Q: What does SevenNet-0 (machine-learned potential) give for AsIn3O6 (#146)?
A: The lowest optical phonon at the zone centre (negative if imaginary) is 76.28 cm⁻¹.